Calculated properties

| compound | symmetry | theory | calculated bandgap [eV] |
|---|---|---|---|
| sodium hydrosulfide (NaHS) | P21/m | HSE06 | 4.42 |